Computed values

InAlO$_3$ in P6$_3$/mmc / r2SCAN meta-GGA / total magnetic moment per atom: 0.0 μ_B/atom
Tl2Ag2GeTe4 in Fmm2 / r2SCAN+rVV10 / total magnetic moment per atom: 0.0 μ_B/atom
alpha-zinc metaphosphate in C2/c / r2SCANh / total magnetic moment per atom: 0.0 μ_B/atom
K2S3 in Cmc21 / r2SCAN meta-GGA / total magnetic moment per atom: 0.0 μ_B/atom
alpha-boron suboxide / r2SCAN meta-GGA / total magnetic moment per atom: 0.0 μ_B/atom
YNiGeSi in Cmcm / r2SCAN meta-GGA / total magnetic moment per atom: 0.0 μ_B/atom
CuAsSe in Pnma / r2SCAN+rVV10 / total magnetic moment per atom: 0.0 μ_B/atom
CsBaBr$_3$ in R3c / r2SCAN+rVV10 / total magnetic moment per atom: 0.0 μ_B/atom